Computed values

When NiPd3Zn (space group C2/c) is calculated with r²SCAN, the shortest Ni–Pd bond length is 2.59 Å and the shortest Pd–Zn bond length is 2.60 Å. When In3Ga7Sn2 (space group P2/m) is calculated with r²SCAN, the d_NN(Ga–Ga) is 2.58 Å, the shortest In–Ga bond length is 2.80 Å and the shortest Ga–Sn bond length is 2.83 Å. When Sc3RhO (space group Cmcm) is calculated with r²SCAN, the shortest Sc–O bond length is 2.21 Å and the shortest Sc–Rh bond length is 2.71 Å. When Mn2Pt4Zn3 (space group C2/m) is calculated with r²SCAN, the d_NN(Zn–Zn) is 2.54 Å, the shortest Pt–Zn bond length is 2.63 Å and the shortest Mn–Pt bond length is 2.66 Å. When Li4Yb3Si2N6 (space group C2/m) is calculated with r²SCAN, the shortest Si–N bond length is 1.71 Å, the shortest Li–N bond length is 1.95 Å and the shortest Yb–N bond length is 2.41 Å. When SrY2Ru (space group P4/mmm) is calculated with r²SCAN, the shortest Y–Ru bond length is 2.94 Å and the d_NN(Sr–Sr) is 3.47 Å. When NbSe3 (space group P2_1/m) is calculated with r²SCAN+rVV10, the d_NN(Se–Se) is 2.53 Å and the shortest Nb–Se bond length is 2.62 Å. When La12Cu5Bi (space group Immm) is calculated with r²SCAN, the d_NN(Cu–Cu) is 2.59 Å, the shortest La–Cu bond length is 2.95 Å and the shortest La–Bi bond length is 3.51 Å. When Zr4AlC2Bi (space group P-6m2) is calculated with r²SCAN, the shortest Zr–C bond length is 2.30 Å, the shortest Zr–Al bond length is 3.05 Å and the shortest Zr–Bi bond length is 3.14 Å. When Mg4Au2Zn (space group R-3m) is calculated with r²SCAN, the shortest Mg–Au bond length is 2.74 Å and the shortest Mg–Zn bond length is 2.83 Å. When Hf2Mn3Ru (space group P6_3/mmc) is calculated with r²SCAN, the d_NN(Mn–Mn) is 2.47 Å, the shortest Mn–Ru bond length is 2.59 Å and the shortest Hf–Mn bond length is 2.96 Å. We ran r²SCAN+rVV10 on C16H11BrI2Te (space group P-1) and found that its shortest C–H bond length is 1.08 Å, its d_NN(C–C) is 1.37 Å, its shortest C–Br bond length is 1.91 Å, its shortest C–Te bond length is 2.14 Å and its shortest Te–I bond length is 2.93 Å. When K4AgPu3S8 (space group C2/m) is calculated with r²SCAN+rVV10, the shortest Pu–S bond length is 2.71 Å, the shortest Ag–S bond length is 2.84 Å and the shortest K–S bond length is 3.09 Å. We ran r²SCAN+rVV10 on C12H10CrO6 (space group P2_1) and found that its shortest H–C bond length is 1.08 Å, its shortest C–O bond length is 1.16 Å, its d_NN(C–C) is 1.40 Å and its shortest Cr–C bond length is 1.82 Å. When Zr2I3Cl3 (space group Amm2) is calculated with r²SCAN+rVV10, the shortest Zr–Cl bond length is 2.56 Å and the shortest Zr–I bond length is 2.87 Å. We ran r²SCAN+rVV10 on Li3PoO3(OH) (space group P2_1/m) and found that its shortest O–H bond length is 0.97 Å, its shortest Li–O bond length is 1.91 Å and its shortest Po–O bond length is 1.99 Å. When YScMg3 (space group P-1) is calculated with r²SCAN, the d_NN(Mg–Mg) is 2.92 Å, the shortest Sc–Mg bond length is 2.95 Å and the shortest Y–Mg bond length is 3.19 Å. When RbAsP2O8 (space group P-3) is calculated with r²SCAN, the shortest P–O bond length is 1.48 Å, the shortest As–O bond length is 1.81 Å and the shortest Rb–O bond length is 2.97 Å. We ran r²SCAN on RbAcSiO4 (space group P2_1/m) and found that its shortest Si–O bond length is 1.62 Å, its shortest Ac–O bond length is 2.53 Å and its shortest Rb–O bond length is 2.95 Å. We ran r²SCAN on Y2RhGe2 (space group P4/mbm) and found that its d_NN(Ge–Ge) is 2.59 Å, its shortest Rh–Ge bond length is 2.61 Å and its shortest Y–Ge bond length is 2.85 Å. When C14H13AgF6N5P (space group P-1) is calculated with r²SCAN+rVV10, the shortest C–H bond length is 1.08 Å, the shortest C–N bond length is 1.16 Å, the d_NN(C–C) is 1.38 Å, the shortest P–F bond length is 1.61 Å and the shortest Ag–N bond length is 2.15 Å. We ran r²SCAN on SrNiCuGa (space group R3m) and found that its shortest Ni–Ga bond length is 2.43 Å, its shortest Cu–Ga bond length is 2.46 Å and its shortest Sr–Ni bond length is 2.95 Å. When InGaSe3 (space group Cc) is calculated with r²SCAN+rVV10, the shortest Ga–Se bond length is 2.34 Å and the shortest In–Se bond length is 2.52 Å. When V6PtGa (space group Pm-3) is calculated with r²SCAN, the d_NN(V–V) is 2.37 Å, the shortest V–Pt bond length is 2.67 Å and the shortest V–Ga bond length is 2.68 Å. When Tl2BaZnF6 (space group R-3) is calculated with r²SCAN, the shortest Zn–F bond length is 2.05 Å, the shortest Ba–F bond length is 2.58 Å and the shortest Tl–F bond length is 2.66 Å. When Co(OH)Cl (space group P6_3mc) is calculated with r²SCAN+U+rVV10, the shortest O–H bond length is 0.97 Å, the shortest Co–O bond length is 2.09 Å and the shortest Co–Cl bond length is 2.51 Å. When La3Ir2Ge4 (space group C2/m) is calculated with r²SCAN, the shortest Ir–Ge bond length is 2.44 Å and the shortest La–Ge bond length is 3.16 Å. When C6H8N4 (space group Pna2_1) is calculated with r²SCAN+rVV10, the shortest H–N bond length is 1.01 Å, the shortest C–H bond length is 1.08 Å and the shortest C–N bond length is 1.30 Å. When La8FeSn2 (space group C2/m) is calculated with r²SCAN, the shortest La–Fe bond length is 2.51 Å, the d_NN(La–La) is 2.98 Å and the shortest La–Sn bond length is 3.40 Å. When HfZrCSe (space group P-6m2) is calculated with r²SCAN, the shortest Hf–C bond length is 2.29 Å, the shortest Zr–C bond length is 2.35 Å, the shortest Hf–Se bond length is 2.77 Å and the shortest Zr–Se bond length is 2.79 Å. When Na2CaUO4 (space group P2/m) is calculated with r²SCAN+U, the shortest U–O bond length is 2.18 Å, the shortest Ca–O bond length is 2.36 Å and the shortest Na–O bond length is 2.43 Å. When Fr3PaF8 (space group I4/mmm) is calculated with r²SCAN, the shortest Pa–F bond length is 2.22 Å and the shortest Fr–F bond length is 3.09 Å.